First-principles data

- VCoCd$_{2}$O$_{5}$ (space group Cc, no. 9): r2SCAN net moment 0.0 μB/atom
- GaNaH$_{3}$ (space group P2$_{1}$/c, no. 14): r2SCAN net moment 0.0 μB/atom
- CdHg$_{2}$S$_{3}$ (space group C2, no. 5): r2SCAN net moment 0.0 μB/atom
- MnP2O7 (space group P63/m): r2SCAN+U (remark: the magnetic order is undecided) net moment 0.3 μB/atom
- KB$_{2}$PO$_{6}$ (space group Ama2, no. 40): r2SCAN net moment 0.0 μB/atom
- Sr2HfGeO6 (space group I4/m): PBE0 net moment 0.0 μB/atom
- ScNaRb$_{2}$F$_{6}$ (space group Fm$\bar{3}$m, no. 225): HSE06 net moment 0.0 μB/atom
- CoRbO$_{2}$ (space group I$\bar{4}$2d, no. 122): r2SCAN+U+rVV10 net moment 0.0 μB/atom
- V$_{2}$LiSiO$_{6}$ (space group C2, no. 5): r2SCAN+U net moment 0.0 μB/atom
- PaNSe (space group P4/nmm): r2SCAN net moment 0.0 μB/atom
- SO3 (space group P21/c): r2SCAN+rVV10 net moment 0.0 μB/atom
- ThCs$_{2}$Br$_{6}$ (space group Fm$\bar{3}$m, no. 225): HSEsol net moment 0.0 μB/atom